Simulation summary

[r2SCAN+rVV10] C₁₈H₁₄MnN₈O₄ (P1̄): elastic stiffness C11 = 30.2 GPa, elastic stiffness C12 = 13.5 GPa, elastic stiffness C13 = 16.0 GPa, elastic stiffness C22 = 34.8 GPa, elastic stiffness C23 = 15.7 GPa, elastic stiffness C33 = 26.8 GPa
[r2SCAN meta-GGA] LiAc₂IrO₆ (P2₁/c): Ir atomic magnetic moment μ(Ir) = 0.83 μ_B
[r2SCAN meta-GGA] Zr₄SnGeC₂ (P6̄m2): imaginary part of the interband dielectric function at 3 eV = 14, imaginary part of the interband dielectric function at 5 eV = 9.6
[r2SCAN meta-GGA] YPd₅Ga₂ (I4/mmm): real part ε_1 of the complex permittivity for 633 nm light = 5.0, imaginary part of the dielectric constant at a wavelength of 633 nm = 18
[r2SCAN+rVV10] CsK₂AgBr₄ (Cmcm): a-axis electron effective mass = 0.35 m₀, electron m* (∥ c) = 0.51 m₀, b-axis electron effective mass = 0.53 m₀
[r2SCAN+rVV10] C₁₁H₁₄BrNO₃S (P1̄): 2p orbital population per C atom (occupied states) = 2.9, occupied C 2p band center relative to the valence band maximum = -4.26 eV, 1s orbital population per H atom (occupied states) = 0.7, occupied H 1s band center relative to the valence band maximum = -5.24 eV, 2p orbital population per O atom (occupied states) = 4.7, occupied O 2p band center relative to the valence band maximum = -3.19 eV
[r2SCAN meta-GGA] Mg₄Pd₁₅Sb (P4/mmm): Pd 4d partial density of states at the Fermi level per eV per Pd atom = 0.84, Sb 5s partial density of states at the Fermi level per eV per Sb atom = 0.040, Sb 5p partial density of states at the Fermi level per eV per Sb atom = 0.32
[r2SCAN meta-GGA] Sc2Ni3B6 (Cmmm): spectral extent of optical hyperbolicity = 0.00 eV, average interband ε₂ between 800 and 2500 nm = 37
[HSE06 hybrid DFT] ordered YTe₀.₂₅Se₀.₇₅ (P6₃/mmc): calculated E_g = 0.00 eV
[r2SCAN+U+rVV10 shifted to the HSE06 gap] TlCoSbCl6 (P312): photon energy hν at the 1 per micron onset of direct absorption = 3.42 eV, calculated absorption edge offset above E_g = 0.21 eV, photon energy hν at the 10 per micron onset of direct absorption = 4.47 eV, α_dir(589 nm) = 0.00 per μm, ideal solar cell efficiency η (thickness L = 0.5 μm, direct absorption) = 1.1 %
[r2SCAN meta-GGA] BaYb2O4 (Pnma): elastic stiffness C44 = 65.3 GPa, elastic stiffness C55 = 65.1 GPa, elastic stiffness C66 = 58.8 GPa
[r2SCAN+U] Gd₃Fe₄AmO₁₂ (Pm): hull distance = 7 meV atom⁻¹, theoretical density = 8.08 g cm⁻³, formation energy per atom including spin-orbit coupling = -2.752 eV/atom
[r2SCAN meta-GGA] TbIrSi₃ (I4mm): average interband ε₂ between 800 and 2500 nm = 27
[r2SCAN shifted to the HSE06 gap] Ca₂AlTaO₆ (P4mm): photon energy hν at the 1 per micron onset of direct absorption = 4.80 eV, calculated absorption edge offset above E_g = 0.48 eV, photon energy hν at the 10 per micron onset of direct absorption = 5.33 eV, α_dir(589 nm) = 0.00 per μm, ideal solar cell efficiency η (thickness L = 0.5 μm, direct absorption) = 0.0 %
[r2SCAN meta-GGA] BiRh₃O₆ (Cmmm): D(E_F) = 0.41 per eV per atom
[r2SCAN meta-GGA] Cu₅As₂ (Ibam): wavelength of the dip in R(λ) = 690 nm, reflectance R(λ_dip) = 42 %
[r2SCAN meta-GGA] AgAu₅ (P4/mmm): CIELAB lightness L* = 86, CIE a* = 17, b* value = 27, C* value in CIELAB color space = 32
[r2SCAN meta-GGA] Sc₆CoTe₂ (P6̄2m): theoretical density = 4.96 g cm⁻³
[HSE06 hybrid DFT] Fe2InBr6Cl2 (P1): calculated minimum direct band gap = 1.53 eV
[HSE06 hybrid DFT] Rb₂GdYS₄ (P3̄m1): calculated E_g = 3.28 eV
[r2SCAN+rVV10] Rb3Ba2UTe6 (C2/m): mean Bader basin volume V_Bader of Rb = 31.2 Å^3, mean Bader basin volume V_Bader of Ba = 29.7 Å^3, mean Bader basin volume V_Bader of U = 22.4 Å^3, mean Bader basin volume V_Bader of Te = 55.4 Å^3
[r2SCAN+U] cubic double perovskite Sr₂MnWO₆: Bader partial charge averaged over Sr sites = 1.66 e, Bader partial charge averaged over Mn sites = 1.57 e, Bader partial charge averaged over W sites = 3.18 e, Bader partial charge averaged over O sites = -1.35 e
[r2SCAN meta-GGA] AgAu₂Zn₈ (Immm): wavelength of the dip in R(λ) = 480 nm, reflectance R(λ_dip) = 64 %
[r2SCAN+rVV10] LiAuThTe3 (Cmcm): EFG V_zz (Li) = 0.095 ×10²¹ V/m², (V_xx − V_yy)/V_zz at the Li site = 0.23, Li quadrupolar coupling magnitude = 0.092 MHz, Li NQR frequency ν_NQR (highest line) = 0.046 MHz, EFG V_zz (Th) = 6.83 ×10²¹ V/m², (V_xx − V_yy)/V_zz at the Th site = 0.74